First-principles data

Formula & Symmetry & Case & Theory & Substitutional energy [eV] \\
\hline
TaNbC & P2/m & Hf substituting for Ta (site 1 of 2), 1 in 8 & SevenNet-0 (machine-learned potential) & -0.35 \\